DFT results

Compound; Symmetry; Case; Method; Remark; Substitution energy [eV]
gamma-InSe; R3m; Zn substituting for Se (site 2 of 2), 1 in 14; r2SCAN+rVV10; doubtful; 3.30
Ba4AgIn; P4/mmm; Pb dopant on an Ag site, 1-in-4 replacement; PBEsol+D3(BJ); doubtful: it includes the strain energy of another functional's geometry; -1.27
Ba2SiO2S2; P21/m; Cl substituting for S (5-fold site), 1 in 8; PET-OMat-S (machine-learned potential); -; 0.56
tetragonal PbTiO3; P4mm; Si substituting for Pb, 1 in 8; r2SCAN meta-GGA; -; 0.72
SrCuInS3; Cmcm; I dopant on a S site (5-fold site), 1-in-18 replacement; DFT-LDA; doubtful: it includes the strain energy of another functional's geometry; 0.65
Mg2Pt9Sb; P4/mmm; Li substituting for Mg, 1 in 8; PET-OMAD-S (machine-learned potential); -; 0.83
BaCaMnTe3; Cmcm; As dopant on a Te site (6-fold site), 1-in-18 replacement; SevenNet-0 (machine-learned potential); not the ground state; 0.92
Ca4BiTe2Br; I4/mmm; Se dopant on a Te site, 1-in-10 replacement; HSE06 hybrid DFT; doubtful: it includes the strain energy of another functional's geometry; -0.57
Mg5ZnO6; R32; P dopant on an O site (site 1 of 3), 1-in-24 replacement; HSE06 hybrid DFT; doubtful: it includes the strain energy of another functional's geometry; 8.76
SrYGa4; I-4m2; La dopant on a Sr site, 1-in-5 replacement; HSE06 hybrid DFT; -; -1.08
CsAlCl4; Pnma; Te substituting for Cl (site 1 of 3), 1 in 32; MS1; doubtful: it includes the strain energy of another functional's geometry; 3.28
Ti5Rh3; Im-3m; Cu dopant on a Rh site, 1-in-12 replacement; HSE06 hybrid DFT; -; 1.97